According to PET-MAD-S 1.6+D3(BJ) (machine-learned potential), NaYPoTe [R3̄m, no. 166] has a single-crystal elastic constant C44 of 19.99 GPa, a ν_VRH of 0.232, a longitudinal sound velocity vl (polycrystalline) of 3.176 km s⁻¹, a transverse acoustic velocity vT in polycrystalline form of 1.876 km s⁻¹ and a Debye characteristic temperature from elastic data of 195.8 K.
According to Stillinger-Weber (force field), ordered Hg₀.₂₅Zn₀.₇₅S₀.₇₅Se₀.₂₅ [R3m, no. 160] has a single-crystal elastic constant C44 of 23.78 GPa, a ν_VRH of 0.347, a longitudinal sound velocity vl (polycrystalline) of 4.683 km s⁻¹, a transverse acoustic velocity vT in polycrystalline form of 2.265 km s⁻¹ and a Debye characteristic temperature from elastic data of 271.4 K.